DFT results

| Compound | Symmetry | Method | Result |
|---|---|---|---|
| TaZn2 | P6_3/mmc, hexagonal | r²SCAN | density of states at the Fermi energy including spin-orbit interaction 0.32 per eV per atom; cohesive energy including spin-orbit coupling 3.64 eV atom⁻¹ |
| AgAuNb2Se4 | P-3m1 | r²SCAN | density of states at the Fermi energy including spin-orbit interaction 0.13 per eV per atom |
| La2NiIrGe4 | Amm2 | r²SCAN | density of states at the Fermi energy including spin-orbit interaction 0.47 per eV per atom |
| CrPd14Bi | P4/mmm, tetragonal | r²SCAN | density of states at the Fermi energy including spin-orbit interaction 1.28 per eV per atom |
| ThHg3 | P63/mmc | r²SCAN | density of states at the Fermi energy including spin-orbit interaction 0.54 per eV per atom |
| Fe3Pd12Pt | P4/mmm, tetragonal | r²SCAN | density of states at the Fermi energy including spin-orbit interaction 0.73 per eV per atom |
| Ag3Sn4 | C2/m, monoclinic | r²SCAN | density of states at the Fermi energy including spin-orbit interaction 0.36 per eV per atom |
| TiV2W | P4/mmm, tetragonal | r²SCAN | density of states at the Fermi energy including spin-orbit interaction 0.87 per eV per atom; cohesive energy including spin-orbit coupling 5.38 eV atom⁻¹ |
| Sc2IrCu | P4/mmm, tetragonal | r²SCAN | density of states at the Fermi energy including spin-orbit interaction 0.55 per eV per atom; cohesive energy including spin-orbit coupling 5.29 eV atom⁻¹ |
| MgRuBi | P4/nmm, tetragonal | r²SCAN | density of states at the Fermi energy including spin-orbit interaction 0.61 per eV per atom |
| Ag5SiTe6 | C2/m, monoclinic | r2SCAN+rVV10 | density of states at the Fermi energy including spin-orbit interaction 0.45 per eV per atom |
| TaW3 | Fm-3m | r²SCAN | density of states at the Fermi energy including spin-orbit interaction 0.38 per eV per atom; cohesive energy including spin-orbit coupling 7.67 eV atom⁻¹ |